Calculated properties

MACE-MPA-0 (machine-learned potential) predicts that Sn3Si (space group I-42d) has a volume per atom of 25 Å3/atom.

HSE06 predicts that Na3AuTe2 (space group I4_132) has a volume per atom of 31 Å3/atom.